| compound | symmetry | functional | remark | mixing energy relative to ScSbO₄ and ScAsO₄ in the P21/c structure [meV per atom] |
|---|---|---|---|---|
| Sc₂SbAsO₈ | P1̄ | vdW-DF-C09 | doubtful: it includes the strain energy of another functional's geometry | 8.331 |